First-principles data

PET-MAD-S 1.6 (machine-learned potential) run on rhombohedral AuNbP2 (space group R-3m, No. 166) (remark: doubtful: it relaxed to a cell whose proportions differ from the given one's by over 8%) finished: elastic tensor component C11 = 140.7 GPa, elastic tensor component C12 = 73.51 GPa, elastic tensor component C13 = 66.76 GPa, elastic tensor component C33 = 170.6 GPa, elastic tensor component C44 = -87.09 GPa
DFT-r2SCAN run on Pb (space group Im-3m) (remark: doubtful: the cell is unstable against strain in DFT) finished: elastic tensor component C11 = 28.83 GPa, elastic tensor component C12 = 51.58 GPa, elastic tensor component C44 = 16.39 GPa
DFT (LDA) run on delta-TiH2 (remark: doubtful: the cell is unstable against strain in DFT) finished: elastic tensor component C11 = 135.7 GPa, elastic tensor component C12 = 171.6 GPa, elastic tensor component C44 = -13.82 GPa
PBE+D3(BJ) run on rhombohedral Cd2AsCl (space group R3m, No. 160) (remark: doubtful: the cell is unstable against strain in DFT) finished: elastic tensor component C11 = 42.07 GPa, elastic tensor component C12 = 58.53 GPa, elastic tensor component C13 = 16.46 GPa, elastic tensor component C33 = 32.64 GPa, elastic tensor component C44 = 4.85 GPa